Within LDA, C3Cl3BrN2S3 (space group P2_1/m) (remark: doubtful) is found to have a direction-averaged hole mass m_h (harmonic mean) of 3.724 mₑ.